Calculated properties

We ran ωB97M-V//r2SCAN+rVV10 with a CCSD(T) cluster correction on the reaction BH3(g) + H* → BH2* + H2(g) (exchange with a surface group; the two bonds swap partners) at a surface Si atom at a step's edge on H-terminated Si(001)-(2×1) with nonrebonded SB steps (surface supercell of 4.73 nm²) (remark: not checked against measurements; a higher saddle may lie on the way; the saddle covers only a later part of the step) and found that its surface reaction barrier from the adsorbed reactant, E_act is 0.80 eV, its TS energy vs. separated reactants is 0.19 eV and its reverse barrier height with respect to the products in their adsorbed state is 0.14 eV.